t-Hf0.5Zr0.5O2 (110) slab in vacuum (P42/nmc, 5 cation layers), pristine surface, alternating planes of hafnium and zirconium, indexed using lattice parameters 3.6, 3.6 and 5.2 Å / r2SCAN+rVV10 (remark: not checked against measurements; the film left that phase as it relaxed, and what it became depends on the search) / mean cation–O bond length for 2-coordinate O on the higher-vacuum-level side: 2.03 angstrom / average net Bader charge of O with 2 cation neighbors at the face with the higher E_vac: -1.27 e / mean cation–O bond length for 3-coordinate O on the higher-vacuum-level side: 2.06 angstrom / average net Bader charge of O with 3 cation neighbors at the face with the higher E_vac: -1.29 e / mean cation–O bond length for 4-coordinate O on the higher-vacuum-level side: 2.24 angstrom / average net Bader charge of O with 4 cation neighbors at the face with the higher E_vac: -1.37 e
t-ZrO2 (001) slab in vacuum (P42/nmc, 6 cation layers), 3.6 × 3.6 × 5.2 Å cell setting, bare surfaces, lateral lattice parameters relaxed, areas from the unrelaxed slab / r2SCAN+rVV10 (remark: not checked against measurements; the film left that phase as it relaxed, and what it became depends on the search) / average surface M–O_2c bond length: 1.99 angstrom / average Bader charge of 2-fold coordinated surface O: -1.24 e / average surface M–O_4c bond length: 2.23 angstrom / average Bader charge of 4-fold coordinated surface O: -1.37 e
free-standing HfO2 slab (parent phase: antipolar orthorhombic Pbca, orientation: (001), cation layers: 5), hkl relative to a 10.0 Å × 5.2 Å × 5.0 Å cell, unpassivated / r2SCAN+rVV10 (remark: not checked against measurements) / average surface M–O_2c bond length: 1.97 angstrom / average Bader charge of 2-fold coordinated surface O: -1.22 e / average surface M–O_3c bond length: 2.11 angstrom / average Bader charge of 3-fold coordinated surface O: -1.30 e / average surface M–O_4c bond length: 2.18 angstrom / average Bader charge of 4-fold coordinated surface O: -1.33 e